DFT results

Calculations on wurtz-stannite SnMnAg2S4 with r2SCAN yield a principal EFG component V_zz at the Sn site of 1.70 ×10²¹ V/m² and an asymmetry parameter of the electric field gradient at Sn of 0.38.

Calculations on Mn5NaCl12 (C2/m, No. 12) with r2SCAN+U+rVV10 yield a principal EFG component V_zz at the Na site of 0.32 ×10²¹ V/m², an asymmetry parameter of the electric field gradient at Na of 0.91, an absolute value of the nuclear quadrupole coupling constant of sodium of 0.810 MHz and a highest nuclear quadrupole resonance frequency of sodium of 0.457 MHz.

Calculations on La2Rh3ZnP4 (P-4m2) with r2SCAN yield a principal EFG component V_zz at the La site of 1.98 ×10²¹ V/m², an asymmetry parameter of the electric field gradient at La of 0.85, an absolute value of the nuclear quadrupole coupling constant of lanthanum of 9.88 MHz, a highest nuclear quadrupole resonance frequency of lanthanum of 1.95 MHz, a principal EFG component V_zz at the Zn site of -0.72 ×10²¹ V/m² and an asymmetry parameter of the electric field gradient at Zn of 0.00.

Calculations on MoPaLi2O6 (P-1, No. 2) with r2SCAN yield a principal EFG component V_zz at the Li site of 0.162 ×10²¹ V/m², an asymmetry parameter of the electric field gradient at Li of 0.30, an absolute value of the nuclear quadrupole coupling constant of lithium of 0.157 MHz, a highest nuclear quadrupole resonance frequency of lithium of 0.079 MHz, a principal EFG component V_zz at the Mo site of 4.19 ×10²¹ V/m² and an asymmetry parameter of the electric field gradient at Mo of 0.46.

Calculations on ZnTaTi3 (C2/m, No. 12) with r2SCAN yield a principal EFG component V_zz at the Ta site of -10.3 ×10²¹ V/m², an asymmetry parameter of the electric field gradient at Ta of 0.93, an absolute value of the nuclear quadrupole coupling constant of tantalum of 787 MHz, a highest nuclear quadrupole resonance frequency of tantalum of 153 MHz, a principal EFG component V_zz at the Zn site of -1.95 ×10²¹ V/m² and an asymmetry parameter of the electric field gradient at Zn of 0.77.

With r2SCAN, we obtain for WSc2Si2 (P4/mbm, No. 127) a principal EFG component V_zz at the Si site of -2.18 ×10²¹ V/m² and an asymmetry parameter of the electric field gradient at Si of 0.53.

With r2SCAN, we obtain for Ca2YPt9 (R-3m) a principal EFG component V_zz at the Ca site of 0.15 ×10²¹ V/m², an asymmetry parameter of the electric field gradient at Ca of 0.00, an absolute value of the nuclear quadrupole coupling constant of calcium of 0.153 MHz, a highest nuclear quadrupole resonance frequency of calcium of 0.033 MHz, a principal EFG component V_zz at the Y site of 10.6 ×10²¹ V/m² and an asymmetry parameter of the electric field gradient at Y of 0.00.

Calculations on CeYCu2O2Te2 (P4mm) with r2SCAN yield a principal EFG component V_zz at the O site of -1.16 ×10²¹ V/m², an asymmetry parameter of the electric field gradient at O of 0.37, an absolute value of the nuclear quadrupole coupling constant of oxygen of 0.721 MHz and a highest nuclear quadrupole resonance frequency of oxygen of 0.211 MHz.